{"formula": "the aqueous cleavage of the Si-O bond of Si(OH)2F-OSiH3 (a cluster model of SiO2) by F⁻", "case": "no further explicit waters, etchant at 1 mol/L, associative path", "xc": "DLPNO-CCSD(T)/CBS//B3LYP-D4 plus ωB97M-V/SMD solvation", "remark": "this method missed its lab check; with so few waters the barrier may be far off", "effective activation Gibbs energy at 25 °C (maximum rise above the lowest preceding minimum, reactants included) [kJ/mol]": 68.3, "common logarithm of the transition-state theory (TST) rate per bond per second in 1 molar etchant at 25 °C": 0.8}
{"formula": "HfO₂(1̄11) (monoclinic, clean surface)", "case": "N atom (bonded to H, C and Si, and to Hf of the surface; donating an H bond to O; one of 2 alike) of intact adsorbed SiH2(NHtBu)2, coverage 0.76 per nm²", "xc": "r2SCAN+rVV10", "remark": "at best metastable, as a reacted form is lower", "d_N-H [Å]": 1.03, "d_N-C [Å]": 1.50, "d_N-Si [Å]": 1.85, "N–Hf(surf) bond length [Å]": 2.42, "H···A contact length of the donated hydrogen bond (A = O) [Å]": 2.24, "height z (z = 0 at the top heavy atom of the adsorbate-free surface) [Å]": 1.2}
{"formula": "individual Ga adatom on the (2×1) reconstruction of Si(100) with all dimer atoms singly H-terminated", "xc": "PBEsol", "remark": "the same calculation in r2SCAN+rVV10 missed its lab check on barriers", "adatom migration barrier for hopping in the most favourable direction [eV]": 0.026, "second-lowest directional hopping barrier for surface diffusion [eV]": 0.374}
{"formula": "a single W adatom on two layers of pseudomorphic Re on Ru(0001)", "xc": "transition-state theory on RPBE with r2SCAN+rVV10's prefactor", "remark": "not checked against measurements; the added element's arrangement is assumed", "rate constant k_hop(25 °C) per path, easiest direction [s⁻¹]": 290000, "rate constant k_hop(100 °C) per path, easiest direction [s⁻¹]": 6.9e+06, "rate constant k_hop(250 °C) per path, easiest direction [s⁻¹]": 2.6e+08, "rate constant k_hop(400 °C) per path, easiest direction [s⁻¹]": 1.9e+09}
{"formula": "reaction 2 NiCp(NO)(g) + 3 Al(CH3)3(g) + 21/2 H2(g) → Ni2Al3(s) + 2 CpH(g) + 9 CH4(g) + 2 NH3(g) + 2 H2O(g)", "xc": "ωB97M(2) with measured sublimation enthalpies and rev-vdW-DF2's formation energy of the solid", "remark": "the same calculation in ωB97M-V missed its lab check", "reaction enthalpy at 298 K [eV]": -13.63}
{"formula": "amorphous InGaZnO_x (In/Ga/Zn molar ratio 4/2/3)", "case": "In atom (bonded to 5 O; 3.05 Å from the defect) at an O vacancy holding one H (charge -1; as H on metal; the missing O was bonded to 1 In, 1 Ga and 2 Zn; nearest metals Zn at 1.6 Å, Ga at 1.7 Å, Zn at 2.0 Å, In at 2.6 Å and Zn at 3.2 Å)", "xc": "LAK on r2SCAN geometries", "remark": "such values missed their lab check, which had only other elements; a learned potential made the glass; it may ionize in a larger cell; metals trap two of the electrons, and in HSE06 such forms are almost never as stable as charge +1", "¹¹⁵In NQCC (C_Q) [MHz]": 200}
{"formula": "antiferrodistortive strontium titanium trioxide", "case": "Os incorporated on the Ti sublattice, charge +1, spin 3/2, about C1 symmetry, nucleus: Ti with 6 O at 1.87 to 2.04 Å, 3.93 Å from the atom with the most spin, mean of 3 alike", "xc": "HSE06", "remark": "not checked against measurements; some of the distortion may be the host's own", "⁴⁷Ti QCC [MHz]": 9.25, "electric field gradient asymmetry parameter": 0.59}
{"formula": "rutile (titanium(IV) oxide)", "case": "Re incorporated on the Ti sublattice, charge 0, spin 3/2, about D2h symmetry", "xc": "PBEsol on HSE06 geometries", "net spin magnetization summed over all O sites [electrons]": 0.64, "net spin magnetization summed over all Re sites [electrons]": 1.77, "net spin magnetization summed over all Ti sites [electrons]": 0.58}
{"formula": "Al₂O₃ film on the In₀.₅Ga₀.₅As(110) substrate", "case": "Al atom (bonded to 1 F at 1.79 Å, 3 O at 1.83 to 1.90 Å and 1 As at 2.51 Å; bonded to the added F; 1.6 Å into the amorphous Al2O3 from the interface) at an As dangling bond (backed by two Ga and one In) with added F (charge -2; 0.7 Å into the amorphous Al2O3 from the interface) in a stack", "xc": "HSE06 ΔSCF", "remark": "atoms' shifts narrowly missed their lab check; one small model of the interface; the alloy is an ordered stand-in; the passivant doesn't stay bonded at the defect; the defect has rebonded away from its first site; the frozen core made Al's shifts 12% off in test molecules", "defect-induced shift in the Al 2p binding energy of the same atom [eV]": -1.41}
{"formula": "cubic aluminium", "sg": "Fm3̄m", "case": "vacancy-mediated Sb diffusion, on Al's site, paired with a vacancy of Al", "xc": "PBEsol on r2SCAN geometries", "remark": "the same calculation in r2SCAN missed its lab check on differences between solutes", "activation energy of diffusion with equilibrium vacancies [eV]": 1.03, "diffusion activation energy at constant vacancy concentration [eV]": 0.34}
{"formula": "otherwise chlorine-covered germanium (001)-(2×1) surface", "case": "reaction Cl* + H* → HCl(g) (recombinative desorption) at the two atoms of one dimer (Ge-Cl and Sn-H), 2.56 nm² cell", "xc": "r2SCAN+rVV10", "remark": "not checked against measurements", "reaction energy to the separated products [eV]": 1.53, "reaction energy ΔE before by-product desorption, products adsorbed [eV]": 0.81, "ΔE_des of the gaseous product [eV]": 0.72}
{"formula": "ligand-loss step Ru(cyclo[CH₂CHCHCHCHCH])(ad) → cyclo[CH₂CHCHCHCHCH](ad) + Ru(ad) on the Al/Ru-terminated (110) facet of RuAl", "xc": "harmonic transition-state theory on RPBE//rev-vdW-DF2", "remark": "an adsorbate's ring lies on the surface, and has nearly left its metal; DFT didn't follow the whole path; further bonds break past the saddle", "base-10 logarithm of the forward reaction rate constant in s⁻¹ at 200 °C": 0.0, "base-10 logarithm of the forward reaction rate constant in s⁻¹ at 300 °C": 2.3, "base-10 logarithm of the forward reaction rate constant in s⁻¹ at 400 °C": 4.0}